At the r²SCAN+rVV10 level, monoclinic Sc₂OsSn [P2₁/m] shows a magnetic moment of 0.0 μB/atom. At the r2SCAN level, Na3CaTbMo4O16 [P-1] (remark: 4f moments left out) shows a magnetic moment of 0.0 μB/atom. At the r2SCAN level, cubic BaZrO3 [Pm-3m] shows a magnetic moment of 0.0 μB/atom. According to r²SCAN+rVV10, orthorhombic YTe₂S [Cmcm] has a magnetic moment of 0.0 μB/atom. At the r²SCAN+rVV10 level, triclinic Ag₁₆PtIn₁₅Te₂₄Se₈ [P1] shows a magnetic moment of 0.0 μB/atom. At the HSE06 level, rhombohedral KTlSrNb₆Cl₁₈ [R3] shows a magnetic moment of 0.0 μB/atom. At the r²SCAN+rVV10 level, triclinic Bi₂₄NbSb₇S₄₈ [P1] shows a magnetic moment of 0.0 μB/atom. According to r2SCAN, monoclinic Sc₆AsSe₅ [C2/m] has a magnetic moment of 0.0 μB/atom. At the r2SCAN level, tetragonal BeAl₂SiN₄ [I-42m] shows a magnetic moment of 0.0 μB/atom. At the r²SCAN+rVV10 level, tetragonal Cs₄HfSe₄ [I-42m] shows a magnetic moment of 0.0 μB/atom. At the r2SCAN level, TiNiGe [Pnma] shows a magnetic moment of 0.0 μB/atom. According to r2SCAN, rhombohedral ordered ScSe₀.₅S₀.₅ [R3m] has a magnetic moment of 0.0 μB/atom. According to r2SCAN, orthorhombic Cr₃C₂ [Cmcm] has a magnetic moment of 0.0 μB/atom. According to r2SCAN, trigonal HfNbGaC [P-3m1] has a magnetic moment of 0.0 μB/atom. According to r²SCANh, monoclinic Cu₈Ge₇SiO₈N₈ [Cm] has a magnetic moment of 0.0 μB/atom. According to r²SCAN+rVV10, monoclinic Cu₂HgSiTe₂S₂ [C2] has a magnetic moment of 0.0 μB/atom. At the r²SCAN+rVV10 level, orthorhombic MgNi₂Bi₄ [Cmcm] shows a magnetic moment of 0.0 μB/atom. According to r2SCAN, BaAu4Al4 [I4/m] has a magnetic moment of 0.0 μB/atom. At the r²SCAN+rVV10 level, orthorhombic LiGe₃Te₄ [Cmmm] shows a magnetic moment of 0.0 μB/atom. According to r²SCAN+rVV10, orthorhombic Sr₃Ni₂Al₉ [Immm] has a magnetic moment of 0.0 μB/atom. At the r2SCAN level, tetragonal Cs₂Rb₄O [I4/mmm] (remark: the magnetic order is undecided) shows a magnetic moment of 0.1 μB/atom. At the r²SCAN+rVV10 level, rhombohedral Ca₃Pt₂ [R-3] shows a magnetic moment of 0.0 μB/atom. At the r²SCAN+rVV10 level, Au4Sn [C2/m] shows a magnetic moment of 0.0 μB/atom. At the r2SCAN level, orthorhombic Y₃GaO [Cmcm] shows a magnetic moment of 0.0 μB/atom. According to r2SCAN, cubic ZrRu₃C [Pm-3m] has a magnetic moment of 0.0 μB/atom. At the r²SCAN+rVV10 level, tetragonal Ni₄Be₃Al [P4/mmm] shows a magnetic moment of 0.0 μB/atom. According to r2SCAN, Pb15Zr16VO48 [P1] has a magnetic moment of 0.0 μB/atom. According to r2SCAN, tetragonal LiCd₂GaS₄ [I-42m] has a magnetic moment of 0.0 μB/atom. According to HSE06, tetragonal ordered Mg₀.₅Cd₀.₅Se [P-4m2] has a magnetic moment of 0.0 μB/atom. At the r²SCAN+U level, orthorhombic CrVW₂O₈ [Cmmm] shows a magnetic moment of 0.6 μB/atom. At the r²SCAN0 level, HfZr15O32 [P1] shows a magnetic moment of 0.0 μB/atom. At the PBEsol level, VNi8 [I4/mmm] (remark: the magnetic order is undecided) shows a magnetic moment of 0.1 μB/atom.